Calculated properties

Q: What does PET-OMAD-S (machine-learned potential) give for monoclinic Ga6P5As (space group Cm)?
A: The bulk modulus is 75 GPa.

Task: estimate the DFT (LDA) result for tetragonal BHfN2Cl (space group I-4m2).
Answer: bulk modulus 159 GPa

As measured, HfN (Fm-3m) has a bulk modulus of 260 GPa.
Q: What does DFT-PBE give for rocksalt HfN (space group Fm-3m)?
A: The bulk modulus is 267 GPa.

Q: What does PET-MAD-S 1.6 (machine-learned potential) give for cubic CdNa2Si (space group F-43m)?
A: The bulk modulus is 39 GPa.

Task: estimate the r2SCAN+D3(BJ) result for orthorhombic Al3InSb2As2 (space group Amm2) (on the lattice of GaAl3Sb2As2).
Answer: bulk modulus 78 GPa

Q: What does MACE-MPA-0 (machine-learned potential) give for triclinic SnMgS3 (space group P1)?
A: The bulk modulus is 49 GPa.

Q: What does GFN1-xTB (tight binding) give for B3NP2 (space group P3m1)?
A: The bulk modulus is 214 GPa.

Task: estimate the PET-OMat-S (machine-learned potential) result for monoclinic AlSc4N5 (space group C2/m).
Answer: bulk modulus 199 GPa

Task: estimate the GFN1-xTB (tight binding) result for In2Ga3P5 (space group C2).
Answer: bulk modulus 72 GPa

Q: What does PET-MAD-S 1.6 (machine-learned potential) give for orthorhombic BiLi3O4 (space group Pmn21)?
A: The bulk modulus is 66 GPa.

Task: estimate the DFT-PBEsol result for monoclinic AlIn3N4 (space group Pm).
Answer: bulk modulus 149 GPa

Task: estimate the MACE-MPA-0 (machine-learned potential) result for orthorhombic Ni2Co2Zr3Si5 (space group Pmm2).
Answer: bulk modulus 146 GPa